First-principles data

crystal	symmetry	system	functional	remark	result	experimental value
InAl3Sb4	Pmm2	-	HSE	-	calculated band gap Eg 1.5 eV	-
vanadium gold carbide V2AuC	No. 166	-	PBEsol+DMFT	-	long-time d-shell moment in the paramagnet (maximum over sites) 0.165 μB; largest instantaneous d-shell magnetic moment 1.810 μB; quasiparticle mass renormalisation 1.231	-
Ba-Zn-Ga compound BaZnGa	No. 194	-	PET-OMat-S (machine-learned potential)	without LO-TO splitting	maximum zone-center phonon frequency (no LO-TO splitting) 168 cm-1	-
Hf3ZrCN2	No. 107	-	WC	-	D(E) averaged from about 0.2 eV below to about 0.2 eV above EF 0.495 states/eV per atom	-
Pd4S	P-421c	-	r²SCAN	-	volume per atom 15 A^3/atom	-
Ga2Al2PSb3	R3m	-	r²SCAN	-	enthalpy of formation -0.3 eV per atom	-
ordered Cd0.5Zn0.5Se	No. 122	-	HSE	-	volume per atom 26 A^3/atom	-
Cu2In2SO3	Cm	-	GGA-PBEsol	doubtful: the cells may differ in a second way, such as a distortion that only some of them made, so their differences needn't come from the stated change	isotropic shear modulus μ (Hill approximation) 26.59 GPa; E_VRH 72.27 GPa; frequency of the highest optical mode at Γ in the computed cell 591.1 cm-1; enthalpy of mixing ΔH_mix from the R-3m end members CuInO2 and CuInS2 66.47 meV/atom	-
Mg-Dy-Al-Pb compound MgDyAlPb2	No. 156	-	PET-OMat-S (machine-learned potential)	-	volume per atom 28 A^3/atom	-
Si3GeSn2	I-4m2	+1% biaxial strain in the (001) plane	LDA	-	volume per atom 25 A^3/atom	-
MgYAlGe2	P3m1	-	GGA-PBEsol	-	D(E) averaged from about 0.2 eV below to about 0.2 eV above EF 0.175 states/eV per atom; polarization-averaged intraband plasma energy 2.520 eV; ωp (basal plane) 2.712 eV; orientation-averaged ρλ product 42.89 10⁻¹⁶ Ω m²; ab-plane ρ × λ 35.32 10⁻¹⁶ Ω m²	-
Cd3Zn3S2Te4	No. 156	+3.38% shear strain between [1-100] and [0001]	r²SCAN	-	strain energy Es 1.523 meV/atom; shearing stress 0.506 GPa	-
InAlN2	I-42d	-1.5% uniaxial strain along [001]	r²SCAN+rVV10	-	calculated band gap Eg 1.8 eV	Al0.5In0.5N (alloy, wurtzite, P63mc): optical gap 2.56 eV (film, sputtered on sapphire, degenerate n-type 10^20-10^21 cm-3, Burstein-Moss shifted)
CsRbHOCl	No. 1	-	SevenNet-l3i5 (machine-learned potential)	-	volume per atom 30 A^3/atom	-
PtAu2	C2/m	-	AM05	-	calculated band gap Eg 0.0 eV	-
ordered Ba0.8Ca0.2Te	No. 139	+0.8% biaxial strain in the (110) plane	PET-OMat-S (machine-learned potential)	without LO-TO splitting	maximum zone-center phonon frequency (no LO-TO splitting) 152 cm-1	-